DFT results

HfZr4N5 in I4/m / DFT-r2SCAN / shear modulus: 158 GPa / Young's modulus: 396 GPa
Ti$_3$HfN in C2/m, #12 / DFT-r2SCAN / shear modulus: 90 GPa / Young's modulus: 226 GPa
Ni$_2$Mn in Cmmm, #65 / DFT-r2SCAN / shear modulus: 86 GPa / Young's modulus: 222 GPa
RhTaSi in Pnma, #62 / DFT-r2SCAN / shear modulus: 132 GPa / Young's modulus: 337 GPa
SrMg24Zn4Ni3O32 in I4/mmm / r²SCAN+U / shear modulus: 115 GPa / Young's modulus: 282 GPa
CuZn3 in P63/mmc / DFT-r2SCAN / shear modulus: 57 GPa / Young's modulus: 148 GPa
niobium trisulfide-I / r²SCAN+rVV10 / shear modulus: 28 GPa / Young's modulus: 70 GPa
beta-nickel pyroarsenate / DFT-r2SCAN / shear modulus: 55 GPa / Young's modulus: 145 GPa
Ru$_2$MgGd$_3$ in P4/mmm, #123 / DFT-r2SCAN / shear modulus: 30 GPa / Young's modulus: 78 GPa
Li2Ba5W3O15 in P63mc / r²SCAN+rVV10 / shear modulus: 59 GPa / Young's modulus: 149 GPa
NbCs$_2$SeBr$_5$ in I4mm, #107 / r²SCAN+rVV10 / shear modulus: 8 GPa / Young's modulus: 21 GPa
Sr$_6$P$_3$N in R$\bar{3}$c, #167 / DFT-r2SCAN / shear modulus: 25 GPa / Young's modulus: 61 GPa